Crystal & Space group & System & Method & Remark & ΔE$_B$(Al 2p) relative to the perfect crystal [eV] & Initial-state term of ΔE$_B$(Al 2p) (defective minus perfect crystal) [eV] & Final-state contribution to the Al 2p core-level shift relative to the perfect crystal [eV] \\
\hline
alpha-Al$_2$O$_3$ & R-3c & W$_{\mathrm{i}}$, charge 0, atom: Al with 6 O at 1.82 to 2.21 Å and 1 W at 2.24 Å, 2.2 Å from the defect & r2SCAN ΔSCF & such values missed their lab check, which had only other elements & -1.17 & -0.43 & -0.74 \\